{"compound": "AlTlO2", "space_group": "No. 155", "method": "r2SCAN meta-GGA", "valence-band hole effective mass within the ab plane [m_e]": 1.5, "hole effective mass along the c axis [m_e]": 1.0}
{"compound": "NpMnCl5", "space_group": "No. 15", "method": "r2SCAN+U+rVV10", "formation energy relative to the convex hull [meV/atom]": 151, "density ρ [g/cc]": 3.59, "energy of formation including the spin-orbit interaction [eV atom⁻¹]": -1.914}
{"compound": "ZnIrMgSi", "space_group": "No. 164", "method": "r2SCAN meta-GGA", "Im ε_inter at ħω = 3 eV": 12, "Im ε_inter at ħω = 5 eV": 11}
{"compound": "MnW2TaB4", "space_group": "No. 25", "method": "r2SCAN meta-GGA", "G-modulus [GPa]": 208, "Young's modulus (Y) [GPa]": 506, "Poisson's ratio (μ)": 0.22, "density ρ [g/cc]": 13.2, "bulk modulus [GPa]": 300, "universal anisotropy index A^U": 0.10}
{"compound": "CuAlGeS4", "space_group": "I-4", "method": "HSE06 hybrid DFT", "calculated direct band gap [eV]": 3.18, "calculated band gap including spin-orbit coupling [eV]": 2.96}
{"compound": "Cd2HgSeS2", "space_group": "No. 36", "method": "r2SCAN+rVV10", "dE_g/dP [meV/GPa]": 32.9, "calculated band gap volume deformation potential [eV]": -1.96, "calculated logarithmic volume derivative of the minimum direct bandgap [eV]": -1.96, "bulk modulus [GPa]": 59.4}
{"compound": "Ni4BaAs3", "space_group": "No. 123", "method": "r2SCAN meta-GGA", "per-atom electron population of the occupied As(4p) states": 4.1, "centre of gravity of the occupied As 4p states with respect to the Fermi energy [eV]": -4.09}
{"compound": "GaPtBiO6", "space_group": "No. 163", "method": "r2SCAN meta-GGA", "interband absorption onset energy [eV]": 0.49, "opaque-surface solar absorptance α_sol [%]": 72, "daylight transmission at 10 nm thickness [%]": 72, "hyperbolic window width [eV]": 0.00, "average interband dielectric loss factor ε″ over the 800–2500 nm band": 7.9}